Computed values

ZrAgHg in Pnma / r²SCAN / formation enthalpy -0.09 eV/atom
Ti4Co4SnSb3H in Cm / r²SCAN / formation enthalpy -0.53 eV/atom